First-principles data

formula & symmetry & theory & mean atomic volume [Å³/atom] \\
\hline
WMo2 & Fmmm, no. 69 & rev-vdW-DF2 & 15.8 \\
inverse Heusler Mn2RuSi & - & SevenNet-l3i5 (machine-learned potential) & 12.2 \\